Computed values

When TbSBr [P4/nmm] is calculated with SevenNet-0 (machine-learned potential), the lowest optical phonon at the zone centre (negative if imaginary) is -44.11 cm⁻¹.
We ran GGA-PBEsol on Sc5Co4Ni [P4/mmm] and found that its lowest optical phonon at the zone centre (negative if imaginary) is 65.49 cm⁻¹.
We ran GGA-PBEsol on Ti4CN2 [I-4m2] and found that its lowest optical phonon at the zone centre (negative if imaginary) is 233.4 cm⁻¹, its resistivity from phonons at 300 K (in the basal plane) is 35.92 μΩ cm, its resistivity from phonons at 300 K (along c) is 44.44 μΩ cm, its electron-phonon coupling constant λ is 0.601 and its electrons' mean free path at 300 K is 3.131 nm.
When CaHf2Pt2 [I4/mmm] is calculated with r²SCAN, the lowest optical phonon at the zone centre (negative if imaginary) is 109.8 cm⁻¹.
When Mg3HgO4 [P-43m] is calculated with GGA-PBEsol, the lowest optical phonon at the zone centre (negative if imaginary) is 92.67 cm⁻¹ and the birefringence (extraordinary less ordinary index) is 0.000.
When Li9NSe3 [Pm-3m] (on the lattice of Li9NS3) is calculated with GGA-PBEsol, the lowest optical phonon at the zone centre (negative if imaginary) is 140.4 cm⁻¹.
We ran GGA-PBEsol on Ta2ZnAl [Amm2] (+2% equibiaxial strain in (001)) and found that its lowest optical phonon at the zone centre (negative if imaginary) is 70.47 cm⁻¹.
We ran HSE12 on CdGaAlSSe3 [P1] (-2% equibiaxial strain in (001)) and found that its lowest optical phonon at the zone centre (negative if imaginary) is 67.67 cm⁻¹.
When Ru3HgSiGe [I4/mmm] is calculated with GGA-PBEsol, the lowest optical phonon at the zone centre (negative if imaginary) is 47.79 cm⁻¹.
We ran PET-OMat-S (machine-learned potential) on ThSi2-type YSi2 (+3% [100] uniaxial strain, lateral dimensions fixed) and found that its lowest optical phonon at the zone centre (negative if imaginary) is 81.87 cm⁻¹.
When Ta5V [P-3m1] is calculated with r²SCAN, the lowest optical phonon at the zone centre (negative if imaginary) is 87.50 cm⁻¹.
We ran PET-OMat-S (machine-learned potential) on Ti2CuAl9 [P-3m1] and found that its lowest optical phonon at the zone centre (negative if imaginary) is -68.87 cm⁻¹.
When τ-MnAl (under uniaxial strain of +0.5% in the [100] direction) is calculated with BEEF-vdW, the lowest optical phonon at the zone centre (negative if imaginary) is 283.6 cm⁻¹.
When CsLiI2 [P4/nmm] (-3% uniaxial strain along [001]) is calculated with GGA-PBEsol, the lowest optical phonon at the zone centre (negative if imaginary) is 20.66 cm⁻¹, the mean electronic relative permittivity is 3.445, the long-wavelength refractive index (mean over directions) is 1.856 and the birefringence (extraordinary less ordinary index) is -0.032.
When RbCaH2F [P4/mmm] (-0.8% uniaxial strain along [100]) is calculated with N12, the lowest optical phonon at the zone centre (negative if imaginary) is 67.53 cm⁻¹, the mean electronic relative permittivity is 2.752 and the long-wavelength refractive index (mean over directions) is 1.659.
We ran r²SCAN on BaNiF6 [R-3m] and found that its lowest optical phonon at the zone centre (negative if imaginary) is -44.98 cm⁻¹, its mean electronic relative permittivity is 2.884, its long-wavelength refractive index (mean over directions) is 1.698 and its birefringence (extraordinary less ordinary index) is 0.058.